PBEsol run on MgCaO₂ (R3̄m), neutral Oᵢ, 28 atoms per supercell finished: calculated widest band gap in the vicinity of the Fermi level = 4.235 eV, calculated electronic gap between occupied and empty levels = 4.235 eV